Ru4GeSi3 (R3), neutral Ge-on-Si antisite, 32-atom cell / r2SCAN meta-GGA / average nearest-neighbor outward relaxation at the defect site 0.021 angstrom / maximum host-atom displacement Δr<sub>max</sub> 0.056 angstrom
rhombohedral B4C (R-3m), neutral B vacancy (next to 6 B), 30-atom cell / DFT (PBEsol) / average nearest-neighbor outward relaxation at the defect site 0.040 angstrom / maximum host-atom displacement Δr<sub>max</sub> 0.166 angstrom
Fe<sub>3</sub>Al (Fm-3m), neutral Fe-on-Al antisite, calculated in a cell of 32 atoms / DFT (PBEsol) / average nearest-neighbor outward relaxation at the defect site -0.056 angstrom / maximum host-atom displacement Δr<sub>max</sub> 0.056 angstrom
InAl<sub>2</sub>P<sub>3</sub> (P3m1), neutral P monovacancy (next to 3 Al and 1 In), 24-atom supercell under -2.4% (0001) biaxial strain ({111} of the parent cubic lattice) / DFT (PBEsol) / average nearest-neighbor outward relaxation at the defect site -0.198 angstrom / maximum host-atom displacement Δr<sub>max</sub> 0.827 angstrom
CaFe<sub>2</sub>PAs (I4mm), neutral Fe monovacancy, calculated in a cell of 25 atoms / DFT (PBE) / average nearest-neighbor outward relaxation at the defect site -0.125 angstrom / maximum host-atom displacement Δr<sub>max</sub> 0.200 angstrom
MnS (R-3m), neutral Mn monovacancy, calculated in a cell of 28 atoms / DFT (PBEsol) / average nearest-neighbor outward relaxation at the defect site 0.111 angstrom / maximum host-atom displacement Δr<sub>max</sub> 0.146 angstrom
CuNi<sub>2</sub>O<sub>4</sub> (Fd-3m), neutral Cu monovacancy, calculated in a cell of 28 atoms / DFT (PBEsol) / average nearest-neighbor outward relaxation at the defect site 0.066 angstrom / maximum host-atom displacement Δr<sub>max</sub> 0.067 angstrom
Cd3Hg3SSe5 (P3m1), neutral S-on-Hg antisite (site 2 of 3), 36-atom cell / r2SCAN meta-GGA / average nearest-neighbor outward relaxation at the defect site -0.050 angstrom / maximum host-atom displacement Δr<sub>max</sub> 0.240 angstrom
Hf<sub>2</sub>GeSiO<sub>8</sub> (I-4), neutral Ge-on-Hf antisite (site 2 of 2), calculated in a cell of 24 atoms / DFT (PBEsol) / average nearest-neighbor outward relaxation at the defect site -0.040 angstrom / maximum host-atom displacement Δr<sub>max</sub> 0.077 angstrom
C (R-3m), neutral monovacancy (site 2 of 2), calculated in a cell of 36 atoms / rev-vdW-DF2 / average nearest-neighbor outward relaxation at the defect site 0.046 angstrom
SiO2 (Imma), neutral Si vacancy, 36-atom cell / DFT (PBE) / average nearest-neighbor outward relaxation at the defect site -0.024 angstrom / maximum host-atom displacement Δr<sub>max</sub> 0.870 angstrom
In<sub>4</sub>GaAlSb<sub>6</sub> (Pm), neutral Sb-on-In antisite (site 4 of 4), calculated in a cell of 24 atoms / r2SCAN meta-GGA / average nearest-neighbor outward relaxation at the defect site 0.106 angstrom / maximum host-atom displacement Δr<sub>max</sub> 0.202 angstrom
Pb3C2Ge (P3m1), neutral Ge vacancy, 24-atom cell / DFT (PBE) / average nearest-neighbor outward relaxation at the defect site -0.334 angstrom / maximum host-atom displacement Δr<sub>max</sub> 0.721 angstrom
GaAl<sub>2</sub>N<sub>3</sub> (Cmc2<sub>1</sub>), neutral Al-on-Ga antisite, calculated in a cell of 24 atoms / DFT (PBE) / average nearest-neighbor outward relaxation at the defect site -0.050 angstrom / maximum host-atom displacement Δr<sub>max</sub> 0.056 angstrom
Si<sub>4</sub>GeSn<sub>3</sub> (Cm), neutral Sn-on-Ge antisite, calculated in a cell of 32 atoms / DFT (PBE) / average nearest-neighbor outward relaxation at the defect site 0.140 angstrom / maximum host-atom displacement Δr<sub>max</sub> 0.143 angstrom
Ge<sub>3</sub>SiO<sub>8</sub> (Cmmm), neutral Si-on-Ge antisite (site 1 of 2), calculated in a cell of 24 atoms / DFT (PBE) / average nearest-neighbor outward relaxation at the defect site -0.068 angstrom / maximum host-atom displacement Δr<sub>max</sub> 0.089 angstrom